First-principles data

Crystal & Symmetry & Functional & Elastic constant C44 [GPa] \\
\hline
VPdAl2 & P4/mmm & HISS & 79.94 \\